First-principles data

## ZrN (zirconium(III) nitride) in Fm-3m, Si randomly substituted for Zr, 24% of Zr sites, equivalent to 12.0 per 100 total lattice sites, no thermal vibrations, isotropic average
PBEsol + Kubo-Greenwood results
remark: not checked against measurements; the lattice partly rebuilt itself on relaxing
electrical resistivity in the T → 0 limit: 162 micro-ohm cm
residual resistivity per unit defect concentration: 13 μΩ cm per % of sites

## reaction CoCl2* + B* → CoCl* + BCl* on the Co(0001) surface
optB88-vdW//rev-vdW-DF2 results
remark: the same calculation in rev-vdW-DF2 missed its lab check; the saddle is only one stage's, and another may be higher; a lower path, on which other bonds change too, may exist; DFT didn't follow the whole path
activation barrier with respect to the separately adsorbed reactants: 0.42 eV

## cyclo[C(CC)CHCHCHCH](ads) → CHCHCHCHCCC(ads) on Mo(110)
harmonic transition-state theory on optB88-vdW//rev-vdW-DF2 results
remark: the same calculation in rev-vdW-DF2 missed its lab check on barriers
log10(k1/s⁻¹), forward step, T = 200 °C: 3.5
log10(k1/s⁻¹), forward step, T = 300 °C: 5.3
log10(k1/s⁻¹), forward step, T = 400 °C: 6.5
log10 kb(300 °C) in s⁻¹, backward reaction: 3.7

## an isolated pair of neutral Zn and Xe atoms, lowest electronic state found, relative to the separate atoms
scalar-relativistic MP2 results
remark: not checked against measurements
potential energy of interaction with the atoms 0.45 Å apart: 3257.0 eV
potential energy of interaction with the atoms 0.5 Å apart: 2335.1 eV
potential energy of interaction with the atoms 0.6 Å apart: 1298.6 eV
potential energy of interaction with the atoms 0.7 Å apart: 774.1 eV
potential energy of interaction with the atoms 0.8 Å apart: 471.2 eV
potential energy of interaction with the atoms 0.9 Å apart: 287.8 eV